Calculated properties

- Ag3Sb3O6(PO4)2 in P2_1/c: r2SCAN Ag 4d orbital occupancy per atom 9.9, occupied Ag 4d band center relative to the valence band maximum -1.07 eV, Sb 5s orbital occupancy per atom 0.7, occupied Sb 5s band center relative to the valence band maximum -9.81 eV, Sb 5p orbital occupancy per atom 1.1, occupied Sb 5p band center relative to the valence band maximum -6.46 eV
- K3GaTe3 in P21/c: r²SCAN+rVV10 K 3p orbital occupancy per atom 6.0, occupied K 3p band center relative to the valence band maximum -13.73 eV, Ga 4s orbital occupancy per atom 1.1, occupied Ga 4s band center relative to the valence band maximum -6.43 eV, Ga 4p orbital occupancy per atom 2.0, Te 5s orbital occupancy per atom 1.7
- InRuSbO6 in P4_2nm: r2SCAN In 5s orbital occupancy per atom 0.5, occupied In 5s band center relative to the valence band maximum -6.32 eV, In 5p orbital occupancy per atom 0.7, occupied In 5p band center relative to the valence band maximum -4.82 eV, Ru 4d orbital occupancy per atom 5.8, occupied Ru 4d band center relative to the valence band maximum -3.29 eV
- MnZn2 in I4_1/amd: r2SCAN Mn 3d orbital occupancy per atom 5.9, DOS-weighted average of E − E_F over occupied Mn 3d states -2.73 eV, Zn 3d orbital occupancy per atom 10, DOS-weighted average of E − E_F over occupied Zn 3d states -7.65 eV